Simulation summary

[r²SCAN] rhombohedral La2RuCu3 in R-3m: resistivity times mean free path, ρλ (along c) = 18.40 10⁻¹⁶ Ω m²
[GGA-PBEsol] Ta2AuSi in P4/mmm: resistivity times mean free path, ρλ (along c) = 16.97 10⁻¹⁶ Ω m²
[r²SCAN] Ba2Mg3Al in R-3m: resistivity times mean free path, ρλ (along c) = 15.14 10⁻¹⁶ Ω m²
[GGA-PBEsol] hexagonal TaB2: resistivity times mean free path, ρλ (along c) = 5.610 10⁻¹⁶ Ω m²
[r²SCAN] tetragonal CaZn3Ga in I4mm: resistivity times mean free path, ρλ (along c) = 10.42 10⁻¹⁶ Ω m²
[r²SCAN] hexagonal LaPtGe in P63/mmc: resistivity times mean free path, ρλ (along c) = 13.97 10⁻¹⁶ Ω m²
[GGA-PBEsol] ZnNi2Si2 in I4/mmm: resistivity times mean free path, ρλ (along c) = 7.789 10⁻¹⁶ Ω m²
[r2SCAN+SOC] hexagonal YMgB4 in P6/mmm, 1/1 superlattice: resistivity times mean free path, ρλ (along c) = 26.88 10⁻¹⁶ Ω m²
[r2SCAN+D3(BJ)-ATM] AlB2-type ScB2: resistivity times mean free path, ρλ (along c) = 11.91 10⁻¹⁶ Ω m²
[GGA-PBEsol] Pd in R-3m: resistivity times mean free path, ρλ (along c) = 7.291 10⁻¹⁶ Ω m²
[GGA-PBEsol] Pd4GeSi in P4mm, on the lattice of Ni4GeSi: resistivity times mean free path, ρλ (along c) = 36.49 10⁻¹⁶ Ω m²
[GGA-PBEsol] tetragonal AgPt in P4/mmm, 1/1 superlattice: resistivity times mean free path, ρλ (along c) = 14.86 10⁻¹⁶ Ω m²
[GGA-PBEsol] hexagonal Nb2Si in P63/mmc, lattice parameters set to Hf2Si values: resistivity times mean free path, ρλ (along c) = 13.10 10⁻¹⁶ Ω m²
[GGA-PBEsol] tetragonal TaWGe in P4/nmm: resistivity times mean free path, ρλ (along c) = 22.22 10⁻¹⁶ Ω m²
[GGA-PBEsol] tetragonal La2SrIn in P4/mmm: resistivity times mean free path, ρλ (along c) = 28.08 10⁻¹⁶ Ω m²
[GGA-PBEsol] YTaGe in P4/nmm: resistivity times mean free path, ρλ (along c) = 16.69 10⁻¹⁶ Ω m²
[r²SCAN] tetragonal CaCuGaAl2 in I4mm: resistivity times mean free path, ρλ (along c) = 12.37 10⁻¹⁶ Ω m²
[GGA-PBEsol] tetragonal ScGeS in P4/nmm, lattice parameters set to YGeS values: resistivity times mean free path, ρλ (along c) = 75.38 10⁻¹⁶ Ω m²
[r²SCAN] tetragonal V2SiSb3 in P-4m2: resistivity times mean free path, ρλ (along c) = 47.57 10⁻¹⁶ Ω m²
[r²SCAN] trigonal TiCo2ZnGe2 in P-3m1: resistivity times mean free path, ρλ (along c) = 11.83 10⁻¹⁶ Ω m²
[GGA-PBEsol] hexagonal BaPdSn in P63/mmc, lattice parameters set to BaCuSn values: resistivity times mean free path, ρλ (along c) = 25.59 10⁻¹⁶ Ω m²
[r²SCAN] Au3Li in P4/mmm, on the lattice of Au3Zn: resistivity times mean free path, ρλ (along c) = 9.611 10⁻¹⁶ Ω m²
[GGA-PBEsol] GaZn5 in P-3m1, on the lattice of GaAl5: resistivity times mean free path, ρλ (along c) = 6.596 10⁻¹⁶ Ω m²
[r²SCAN] CaIn2GaAl in I-4m2: resistivity times mean free path, ρλ (along c) = 64.99 10⁻¹⁶ Ω m²